Calculations on ZnMgYCa [P4mm, no. 99] with r2SCAN yield an EFG V<sub>zz</sub> (Y) of 3.95 ×10²¹ V/m² and an asymmetry parameter of the electric field gradient at Y of 0.00. Calculations on SO<sub>3</sub> [P2<sub>1</sub>/c, no. 14] (at a temperature of 300 K) with r²SCAN+rVV10 yield a percent of heat-carrying phonon scattering due to four-phonon processes of 18 and an off-diagonal contribution to lattice thermal conductivity in percent of 5. With r²SCAN+U, we obtain for Fe<sub>2</sub>ZnBa<sub>2</sub>F<sub>14</sub> [Pc, no. 7] a hole mass 3° off the a-axis of 12 m₀, a hole effective mass along [010] of 24 m₀ and a m<sub>h</sub>* (3° from c*) of 45 m₀. Calculations on CuDyS<sub>2</sub> [Pnma, no. 62] with r2SCAN yield an α<sub>e</sub> of 1.48, an E<sub>b</sub> (electron polaron) of 49 meV and an electron effective mass including polaronic renormalisation of 1.1 m₀. With r2SCAN, we obtain for Ga<sub>7</sub>IrBa<sub>2</sub> [P-4m2, no. 115] an absolute value of the nuclear quadrupole coupling constant of iridium of 290 MHz and a highest-frequency Ir NQR line of 145 MHz. Calculations on a vertical PbBi<sub>2</sub>Te<sub>4</sub>/GaTe heterostructure of monolayers with HSE06 with a spin-orbit shift yield a calculated band gap E<sub>g</sub> of GaTe of 2.105 eV and a calculated band gap E<sub>g</sub> of PbBi<sub>2</sub>Te<sub>4</sub> of 0.449 eV. With r²SCAN+rVV10 with HSE06 band edges, we obtain for the tetragonal Ba<sub>2</sub>ZrO<sub>4</sub>(001)/tetragonal Pb<sub>2</sub>ZrTiO<sub>6</sub>(110) [perovskite (100)] interface a VBO (Ba<sub>2</sub>ZrO<sub>4</sub> relative to Pb<sub>2</sub>ZrTiO<sub>6</sub>) of -0.86 eV and a CBO (Ba<sub>2</sub>ZrO<sub>4</sub> relative to Pb<sub>2</sub>ZrTiO<sub>6</sub>) of 0.63 eV. Calculations on a Pt atom occupying a Ge lattice site in zinc-blende Ge<sub>0.5</sub>Si<sub>0.5</sub> [F-43m, no. 216] (under the most favorable growth conditions for the defect) with r²SCAN with HSE06 band edges yield a defect formation energy at mid-gap of 1.55 eV. Calculations on tavorite LiFeSO<sub>4</sub>F [P-1, no. 2] (at a temperature of 300 K) with r²SCAN+U yield an a-axis phonon thermal conductivity κ<sub>ph</sub> of 2.5 W/mK, a b-axis lattice thermal conductivity of 2.6 W/mK and a LTC along the c-axis of 2.4 W/mK. Calculations on MnMg<sub>3</sub>Te<sub>4</sub> [P-4m2, no. 115] with r²SCAN+rVV10 yield a per-axis rms displacement of Mg atoms from equilibrium at 298 K of 0.147 Å, a per-axis rms displacement of Mn atoms from equilibrium at 298 K of 0.145 Å and a per-axis rms displacement of Te atoms from equilibrium at 298 K of 0.136 Å. Calculations on a Sb atom occupying a Ge lattice site in Li<sub>4</sub>GeO<sub>4</sub> [Cmcm, no. 63] (under the most favorable growth conditions for the defect) with r²SCAN with HSE06 band edges yield an energy of formation for net charge +1 with the electron chemical potential at the VBM of -2.13 eV, an energy of formation for net charge 0 with the electron chemical potential at the VBM of 1.63 eV and an energy of formation for net charge -1 with the electron chemical potential at the VBM of 6.28 eV. Calculations on AlAuSr [P6<sub>3</sub>/mmc, no. 194] with r2SCAN yield an absolute value of the nuclear quadrupole coupling constant of gold of 360 MHz and a highest-frequency Au NQR line of 180 MHz. Calculations on AgI<sub>2</sub>Cl<sub>4</sub> [Imm2, no. 44] with r2SCAN yield a magnon bandwidth W of 784 meV, a stiffness constant D in the magnon dispersion E = Dq² of 335 meV Å² and an exchange constant A of 0.12 pJ/m. Calculations on Sc<sub>7</sub>PtBr<sub>12</sub> [R-3, no. 148] with r²SCAN+rVV10 shifted to the HSE06 gap yield a direct optical absorption coefficient α at λ = 589 nm of 15 per μm. With r²SCAN with HSE06 band edges, we obtain for a Ba-on-Ca antisite in Pd<sub>3</sub>CaBa<sub>2</sub>O<sub>6</sub> [Fmmm, no. 69] (under the most favorable growth conditions for the defect) (remark: further charges may be stable) an energy of formation for net charge 0 with the electron chemical potential at the VBM of 0.61 eV. Calculations on the 189Os Mössbauer spectrum of Na2OsBr6 [P21/c] with r²SCAN+rVV10 yield a Mössbauer quadrupole coupling of osmium of 24.38 mm/s, an EFG V<sub>zz</sub> (Os) of 34.2 ×10²¹ V/m² and an asymmetry parameter of the electric field gradient at Os of 0.16. Calculations on LaP<sub>5</sub>O<sub>14</sub> [P2<sub>1</sub>/c, no. 14] (at a temperature of 300 K) with r2SCAN yield a phonon frequency at 50% of cumulative κ<sub>lat</sub> (grain size 100 nm) of 75 cm^-1. Calculations on the 197Au Mössbauer spectrum of La2Pd3AuGa4 [P-4m2] with r2SCAN yield an Au Mössbauer ΔE<sub>Q</sub> of 0.55 mm/s, an EFG V<sub>zz</sub> (Au) of 5.16 ×10²¹ V/m² and an asymmetry parameter of the electric field gradient at Au of 0.00. Calculations on Hf3FeRu4 [P4/mmm] with r²SCAN + SOC yield an orbital magnetic moment of iron with spins along c of 0.065 Bohr magnetons and a m<sub>L</sub>(Fe) with spins along the a direction of 0.075 Bohr magnetons. Calculations on NiCl<sub>2</sub>O<sub>8</sub> [R-3, no. 148] (at a temperature of 300 K) with r²SCAN+rVV10 yield a median v<sub>g</sub> (heat carriers, highest-κ direction) of 2.2 km/s and a median heat-carrier lifetime in the most thermally conductive direction of 4.2 ps. With HSE06 + SOC, we obtain for electrons in Nb2FePtSn2 [I-42d] a Seebeck coefficient α for a doping density of 1e+18/cm³ at 900 K of -565 μV/K, a Seebeck coefficient α for a doping density of 1e+19/cm³ at 900 K of -431 μV/K, a Seebeck coefficient α for a doping density of 1e+20/cm³ at 900 K of -244 μV/K and a Seebeck coefficient α for a doping density of 1e+21/cm³ at 900 K of -110 μV/K. With DD-RSH-CAM, we obtain for a native H interstitial in K<sub>2</sub>Zn(H<sub>2</sub>P<sub>2</sub>O<sub>7</sub>)<sub>2</sub>·2H<sub>2</sub>O [P-1, no. 2] a (1+/1-) level relative to the valence band maximum of 6.56 eV and a (1+/1-) level's depth below the conduction band minimum of 3.83 eV. Calculations on tetragonal NbAs(001) covered by hexagonal TaSi<sub>2</sub>(0001) with r²SCAN+rVV10 (remark: the work of separation and contact potential missed their lab checks) yield an interfacial work of separation of 2.80 J/m2 and a ΔΦ (TaSi<sub>2</sub> relative to NbAs) of -0.13 eV. With r2SCAN, we obtain for AuPdMn [Cm, no. 8] an EFG V<sub>zz</sub> (Au) of -7.07 ×10²¹ V/m², an asymmetry parameter of the electric field gradient at Au of 0.78, an absolute value of the nuclear quadrupole coupling constant of gold of 93.5 MHz and a highest-frequency Au NQR line of 51.3 MHz. With r2SCAN, we obtain for Ir-193 Moessbauer spectrometry of Ga<sub>2</sub>Ir<sub>2</sub>LaSr [P-3m1, no. 164] an Ir Mössbauer ΔE<sub>Q</sub> of 3.41 mm/s, an EFG V<sub>zz</sub> (Ir) of 22.1 ×10²¹ V/m² and an asymmetry parameter of the electric field gradient at Ir of 0.00. With r2SCAN, we obtain for AuBa<sub>4</sub>Si<sub>22</sub> [Ama2, no. 40] an EFG V<sub>zz</sub> (Au) of -2.73 ×10²¹ V/m², an asymmetry parameter of the electric field gradient at Au of 0.12, an absolute value of the nuclear quadrupole coupling constant of gold of 36.1 MHz and a highest-frequency Au NQR line of 18.1 MHz. Calculations on MnZr<sub>3</sub>Sc<sub>3</sub>Te<sub>2</sub> [P-62m, no. 189] with r2SCAN yield a universal anisotropic index of 0.52. Calculations on PbVO2(SeO3)F [Pbca] (on the r2SCAN structure) with G0W0 from r²SCAN yield a calculated minimum direct band gap of 4.69 eV. Calculations on a pair made of a N atom occupying an O lattice site and a Sr atom occupying a Zr lattice site in m-ZrO<sub>2</sub> with HSE06 (remark: N_O–Sr_Zr(+5) may not be converged; the host may rearrange around Sr_Zr(0)) yield a complex binding energy for N<sub>O</sub><sup>5+</sup> + Sr<sub>Zr</sub><sup>0</sup> → (N<sub>O</sub>–Sr<sub>Zr</sub>)<sup>5+</sup> (isolated defects minus complex) of 1.14 eV. Calculations on NpNBr [P4/nmm, no. 129] with r²SCAN+rVV10 yield a total magnetic moment per atom of 1.00 μB/atom. Calculations on Ir-193 Moessbauer spectrometry of PtIr<sub>2</sub>Ti<sub>3</sub> [Cmmm, no. 65] with r2SCAN yield an Ir Mössbauer ΔE<sub>Q</sub> of 1.12 mm/s, an EFG V<sub>zz</sub> (Ir) of 7.27 ×10²¹ V/m² and an asymmetry parameter of the electric field gradient at Ir of 0.02. With r²SCAN + SOC, we obtain for Fe2C [Pnnm] an orbital magnetic moment of iron with spins along c of 0.045 Bohr magnetons and a m<sub>L</sub>(Fe) with spins along the a direction of 0.035 Bohr magnetons.